With r2SCAN+rVV10, we obtain for the short-circuited WSi2/o-ZrO2/WSi2 heterostructure (polar Pca2_1 phase, Si-terminated electrodes, all layers (001)-oriented) (8 cation planes thick, tetragonal WSi2 strained to fit the film, abrupt single-domain model, polarization counted from cubic fluorite, polarized from bottom to top, with one O moved from the film's outermost layer into the electrode at the bottom interface, one per 53 Å², neutral cell) (remark: not checked against measurements) an electron donation from the defect to the bottom electrode (BE) atoms by Bader partitioning of -0.36, a number of electrons donated by the defect to the top electrode's own atoms (Bader analysis) of 0.05, a Bader atomic charge of the relocated O of -1.59 e and a penetration of the moved O beyond the electrode's first metal layer of 2.17 Å.
Calculations on the 10 O atoms (those within 4 Å of the defect) at interstitial H (charge -1; as H on metal; nearest metals Ga at 1.6 Å, Zn at 1.8 Å, Ga at 2.8 Å, Ga at 2.9 Å and In at 3.1 Å) in amorphous oxide with a metal composition of In:Ga:Zn = 1:4:1 with r2SCAN (remark: not checked against measurements; a learned potential made the glass; usually not the lowest form at this charge; includes a lasting rearrangement of the glass; without the cell's charged background, about 0.2 eV higher per unit of positive charge) yield an average O 1s XPS binding-energy shift (initial-state approximation, referenced to the same atoms without the defect) of -0.21 eV.
Calculations on the recoil ejection of H from the surface of initially clean W(110) surface with H at a coverage of 1.2 × 10¹⁴ cm⁻² (3.276 eV H recoil perpendicular to and away from the surface, outermost site, 3 H–W surface bonds, cell area 0.85 nm², 0 K, one run) with r2SCAN molecular dynamics yield an upward displacement of the H atom at 2.21 fs of 0.54 Å, an upward displacement of the H atom at 4.79 fs of 1.07 Å, an upward displacement of the H atom at 8.27 fs of 1.58 Å, an upward displacement of the H atom at 12.52 fs of 2.01 Å and an upward displacement of the H atom at 19.65 fs of 2.51 Å.
Calculations on a Ga atom (neighbours O at 1.81, 1.82 and 1.83 Å; H at 1.74 Å; nearest metal Ga at 2.90 Å; 1.74 Å from the defect) at an O vacancy holding one H (charge +1; as H on metal; the missing O was bonded to 1 In and 2 Ga; nearest metals Ga at 1.9 Å, Ga at 1.9 Å, In at 2.4 Å, In at 3.4 Å and Ga at 3.5 Å) in a-In-Ga-O (cation ratio In:Ga = 1:1) with LAK on r2SCAN geometries (remark: such values missed their lab check; a learned potential made the glass) yield a C_Q (e²qQ/h) of ⁷¹Ga of 21.0 MHz and a quadrupolar asymmetry parameter η_Q of 0.63.
With ωB97M-V//ωB97X-D3(BJ), we obtain for Mn(SiH3)(CO)4 → Mn(SiH3)(CO)3 + CO (gas phase) (remark: not checked against measurements; the double hybrid and the other functionals disagree; a ground state's spin is unsure) a bond cleavage energy at 0 K of 1.40 eV.
With HSE06 ΔSCF on r2SCAN+rVV10 geometries, we obtain for a surface Al atom (bonded to 5 O; 0.7 Å below the adsorbate-free surface's top heavy atom) beside reacted SiCl2 (split into Si (on O) and 2 × Cl (on Al)) on bare α-Al2O3(0001) (coverage 0.73 per nm²) (remark: its lab check passed, but had no case like this; its calibration, in a metal, may not carry over; other products may be lower) an Al 2p3/2 core-level binding energy (CLBE, from the surface's pre-adsorption vacuum level, aligned to one measured peak) of 78.67 eV.
With PBEsol on rescaled r2SCAN geometries, we obtain for an additional C atom in a-W2N (single cell, most stable site, W neighbors at 2.11, 2.14, 2.15, 2.21, 2.21, 2.21 Å, ZPE not included) (remark: not checked against measurements; the glass itself settled at a site, which makes this unsure; a most stable site has a host atom moved to another place, and a lower one may have been missed; a learned potential made the glass) a per-atom solution energy at the ground-state site, relative to diamond of -0.95 eV.
With LDA, we obtain for anatase TiO2 with 1 Be for Ti and 1 W for Ti in 16 formula units (lowest arrangement found, stress-free, space group P1, the ideal anatase cell's axes a ≤ b) (remark: the same calculation in PBEsol on the r2SCAN+rVV10 structure missed its lab check) a high-frequency dielectric constant along a of 6.64, an ε^∞_bb of 6.56 and an ε_∞ along c of 6.02.
Calculations on the complex formed by Mg replacing Si and Mg replacing Si in 4H-silicon carbide (one Si(h) and one Si(k) site, total magnetic moment 2 μB in charge state 0 and 3 μB in charge state -1, metastable configuration for charge 0) with HSE06 (remark: may be a broken-symmetry spin state; the spin is unsure) yield a (-/0) acceptor level above the valence band of 0.58 eV and a (-/0) acceptor level below the conduction band of 2.56 eV.
With optB88-vdW//rev-vdW-DF2, we obtain for Si2Cl6 adsorbed on Si-terminated CoSi2(111) precovered with 3.4 cyclopentadienyl (Cp) per nm² (in-plane cell area 1.49 nm²) (remark: the same calculation in rev-vdW-DF2 missed its lab check on clean surfaces; the search may have missed a lower arrangement of the layer; the clean surface's cell may differ in width) an adsorption energy relative to that on the clean surface (positive = destabilized) of -0.13 eV.
Calculations on interstitial Ti in diamond-cubic Ge (space group Fd-3m) (at the measured lattice, charge +2, spin 1, about C3v symmetry) with HSE06 yield a total germanium spin population of 0.50 electrons and a total titanium spin population of 1.50 electrons.
Calculations on the Si_2Ge≡Ge• dangling bond with added Cl, near the SiO2/relaxed Si0.5Ge0.5(001) interface (Si0.5Ge0.5 side of interface 2, d = 0.5 Å) with HISS (remark: one site in one model; shallow levels aren't counted; a lower structure may be missing) yield a stable charge state across the Si0.5Ge0.5 band gap of 0.00 e.
Calculations on interstitial Co in a bond-switching model of normal-density amorphous SiO2 (total charge 0, sample mean over the set of cells) with HSE06 on r2SCAN geometries (remark: not checked against measurements; the glass is a bond-switching model; an electronic state is unsure) yield a migration energy barrier to a distance of 10 Å, referenced to the lowest site of 1.11 eV.
Calculations on a Mo atom (bonded to 2 O and 2 Cl, and to O of the surface) of intact adsorbed MoO2Cl2 on hydroxylated m-HfO2(001) at a bridging OH coverage of 7.6 nm⁻² (adsorbed at an areal density of 0.95/nm²) with r2SCAN on r2SCAN+rVV10 geometries (remark: less sure, as electrons probably drifted into a level that the hole pulls down) yield a Bader atomic charge q(Mo) in the core-hole final state, hole charge counted of 2.25 e and a Bader electron gain ΔN of the adsorbate in response to core ionization (overestimates the transferred charge) of 0.43.
Calculations on a (001)-oriented polar orthorhombic ZrO2 film (space group Pca2_1) between two short-circuited CoAl(110) electrodes (8 cation planes thick, CsCl-type CoAl strained to fit the film, abrupt single-domain model, polarization counted from cubic fluorite, polarized from bottom to top, with one O moved from the film's outermost layer into the electrode at the top interface, one per 80 Å², neutral cell, planes counted from the interface that the polarization points away from) with r2SCAN+rVV10 (remark: not checked against measurements; the electrode is strained by up to 6.5%) yield a mean net Bader charge on the cations of cation layer 7 of 2.67 e and a mean net Bader charge on the cations of cation layer 8 of 2.32 e.
Calculations on the reaction Mg(C5H5)2(g) + H* → MgC5H5* + C5H6(g) (exchange with a surface group; the molecule's C atom bonds to the surface group's H atom, and the rest of the molecule stays on the surface) at a surface P atom on H-covered GaP(001)-2×2 (one H per dimer, 1.18 nm² cell) with RPBE//r2SCAN+rVV10 (remark: not checked against measurements) yield an overall reaction energy, from separated reactants to separated products of 0.16 eV, a pre-desorption reaction energy, from separated reactants to adsorbed products of 1.18 eV and an energy cost of desorbing the gaseous product from the surface of -1.02 eV.
With HISS, we obtain for a Si dangling bond (backed by three O) with added Cl near the interface of SiO2 on Si0.75Ge0.25(001) strained to Si (3.6 Å from interface 2 on the amorphous SiO2 side) (remark: one site in one model; the site was built around H, so may be tight; a lower structure may be missing; not checked against measurements) a binding energy E_b referenced to an isolated Cl atom, positive for a bound state, with the defect charge unchanged at 0 of 4.95 eV, an energy gain upon attaching an isolated chlorine atom with the electron chemical potential at the VBM of Si0.75Ge0.25 of 4.94 eV, an energy gain on capture of a neutral Cl atom from vacuum (Fermi level at the centre of the Si0.75Ge0.25 gap, positive if exothermic) of 4.95 eV and a binding energy relative to an isolated Cl atom with the Fermi level at the conduction band minimum of Si0.75Ge0.25 (positive = bound) of 4.95 eV.
With r2SCAN on HSE06 geometries, we obtain for a Ti interstitial defect in silicon-I (charge 0, spin 1, about C3v symmetry, nucleus: Si with 4 Si at 2.33 to 2.36 Å, 4.8 Å from the atom with the most spin, mean of 3 alike) (remark: the ground state is unsure; the isotropic part lacks core polarization) a ²⁹Si isotropic hyperfine coupling constant of -15.1 MHz and a ²⁹Si anisotropic hyperfine parameter b (with A∥ = a + 2b) of -0.47 MHz.
With r2SCAN+rVV10, we obtain for the etch step *Ga + *SbH2 + HCl(g) → *Ga-Cl + SbH3(g) (HCl turning SbH2 into SbH3; once the site has reacted with 2 HCl) on clean GaSb(110) surface (simulation cell of 1.58 nm²) a new Ga-Cl bond length in the product of 2.17 Å.
Calculations on an unsupported (100) film with a thickness of 0.72 nm, made of cubic triniobium aluminide (space group Pm-3n) (transport at 300 K along the in-plane <100> axis of higher resistivity, slab of 5 atomic layers ending in Al/Nb planes on both sides) with PBEsol + non-self-consistent spin-orbit coupling on rescaled r2SCAN geometries (remark: not checked against measurements; functionals differ widely on its moments) yield a ballistic Landauer conductance per width of 5.08 G₀/nm, a specific ballistic conductance G_b/A of 0.555 ×10¹⁵ S/m², a ballistic G/A as a fraction of the bulk value of 0.614 and a conductivity ratio σ/σ_bulk assuming equal, constant relaxation times of 0.537.
With r2SCAN on HSE06 geometries, we obtain for the complex formed by Al replacing Zr and C replacing O in ordered Hf0.5Zr0.5O2 (space group Pc) (polar orthorhombic phase, Hf and Zr in alternate (001) planes, charge 0, spin 1/2, on the O site with 1 Hf and 2 Zr at a mean 2.11 Å, about C1 symmetry, nucleus: O with 1 Zr at 2.03 Å and 2 Hf at 2.04 to 2.12 Å, 3.07 Å from the atom with the most spin) (remark: in a test radical the isotropic part was over 25% off the all-electron value) an isotropic part of the ¹⁷O hyperfine tensor of -11.0 MHz and an electron–nuclear dipolar coupling constant T for ¹⁷O (A∥ = A_iso + 2T) of -1.98 MHz.
Calculations on interstitial H near the interface of nitrided SiO2 on Si(110) (5.1 Å into the amorphous SiO2 from interface 2, bonded to 1 O at charge +1, bonded to 1 Si at charge -1, Fermi level at the VBM of Si, against H2 molecules) with r2SCAN (remark: one site in one model; its depth differs with its charge; not checked against measurements) yield a defect formation energy E_f for q = +1 of 0.92 eV and a defect formation energy E_f for q = -1 of 1.77 eV.
Calculations on an O atom (bonded to 1 Ga and 2 Zn; 2.93 Å from the defect) at an O vacancy with one H 3.1 Å away (charge -1; as H on metal; the missing O was bonded to 2 Ga and 1 Zn; the metals nearest to the vacant site are In at 1.8 Å, Zn at 2.1 Å, Ga at 2.7 Å, In at 3.0 Å and Ga at 3.1 Å) in amorphous oxide with a metal composition of In:Ga:Zn = 1:1:2 with LAK on r2SCAN geometries (remark: such values missed their lab check; a learned potential made the glass; it may ionize in a larger cell; metals trap two of the electrons, and in HSE06 such forms are almost never as stable as charge +1; the sign means little, as η is near 1) yield a ¹⁷O quadrupolar coupling constant C_Q of -3.98 MHz.
With PBEsol, we obtain for the band of the Hf-N stretch of N bonded to two C and Hf (mixed with the rock of CH3 bonded to N; one mode per cell) at the reacting site after the step Hf(NMe2)4 → Hf(NMe2)3* + NMe2* on bare GaN(10-10) (in-plane cell area of 1.0 nm²) (remark: the product may have lower forms) a mean bond distance of the stretching bonds of 2.070 Å.
Calculations on an O vacancy near the interface of orthorhombic HfO2(100) on amorphous SiO2 (4.5 Å into the orthorhombic HfO2 from interface 1, at a site bonded to 3 Hf) with HSE06 (remark: one site in one model) yield a net spin moment of the cell at charge -1 of 1 Bohr magnetons, a shortest Hf···Hf separation across the vacancy, charge state -1 of 3.40 Å and a maximum Hirshfeld spin moment on a single atom (Hf), charge state -1 of 0.31 Bohr magnetons.
With PBEsol on r2SCAN+rVV10 geometries, we obtain for a shorted capacitor of wurtzite GaN (0001) between SrO-ended SrNbO3(001) electrodes (8 cation planes thick, cubic perovskite SrNbO3 strained to fit the film, abrupt single-domain model) (remark: the same calculation in r2SCAN+rVV10 missed its lab check; an electrode reconstructed; carriers spilled into the film in r2SCAN+rVV10, so barriers and fields reflect a pinned band edge, not the interface; includes any change in the interface's bonding) a Δφ_Bn on switching P from pointing toward the electrode to pointing away from it of 2.51 eV.
With rev-vdW-DF2, we obtain for CHCCH2O* dissociation to CHCCHO* + H* at the (0001) surface of cobalt (remark: not checked against measurements) a reaction energy with each species adsorbed separately of -0.15 eV.
Calculations on Zn_2 on clean GaAs(110) (most favorable adsorption geometry found, cluster unreacted with the surface) with r2SCAN+rVV10 (remark: this method missed its lab check) yield a binding energy per atom relative to isolated adatoms (positive = bound) of -0.05 eV, a detachment energy of one atom to an isolated adatom of -0.11 eV, a formation energy per atom relative to the bulk metal of 0.72 eV and an E_b/n relative to isolated gas-phase atoms (positive = bound) of 0.97 eV.
Calculations on an adsorbed Hf monomer at a type-B step (triangular microfacet) on Rh(111) with r2SCAN+rVV10 (remark: this method missed its lab check on metal adatoms; the slab's magnetism may be an artefact) yield an E_ad at the lower side of the step edge (isolated-atom reference, negative = stable) of -8.803 eV.
Calculations on Ti replacing Ga in beta-gallium(III) oxide (space group C2/m) (charge 0, spin 1/2, on the Ga site with 6 O at a mean 2.00 Å, about Cs symmetry, nucleus: O with 3 Ga at 1.86 to 2.05 Å and 1 Ti at 2.14 Å, 2.14 Å from the atom with the most spin, mean of 2 alike) with DD-PBE0 on HSE06 geometries yield an isotropic part of the ¹⁷O hyperfine tensor of 1.80 MHz, an electron–nuclear dipolar coupling constant T for ¹⁷O (A∥ = A_iso + 2T) of -1.18 MHz, an eQV_zz/h at the ¹⁷O nucleus of -2.88 MHz and a local spin population from Voronoi analysis of 0.016 electrons.
With r2SCAN+rVV10, we obtain for Pb adatom on a free-standing 1T-PtSe2 monolayer with a nearest-neighbour Se divacancy across the layer, one vacancy in the top and one in the bottom face (remark: this method missed its lab check; may not be converged) an E_ads at the most favorable site, referenced to the isolated atom, positive for binding of 4.17 eV, a transition-state energy for penetration relative to the free atom of -2.86 eV, an energy change on moving one Pb atom from the bulk to its most stable site of -1.07 eV, an E_f of the penetration transition state (μ_Pb = bulk Pb) of 0.24 eV, a relative energy of the deepest site (zero: adatom on pristine sheet) of -2.63 eV and an energy of the penetration transition state referenced to the adatom on the pristine sheet of -1.32 eV.
Calculations on interstitial H near the HfO2/GaN(0001) interface (GaN side of interface 2, 0.1 Å in, N face (000-1) against HfO2, bonds to 1 N when q = +1, to 3 Hf when q = -1) with TASK (remark: one site in one model; shallow levels aren't counted; includes a wider rearrangement of the stack) yield an equilibrium charge state with E_F = E_VBM of GaN of 1 e and a stable charge state for the Fermi level at the GaN conduction band minimum of -1 e.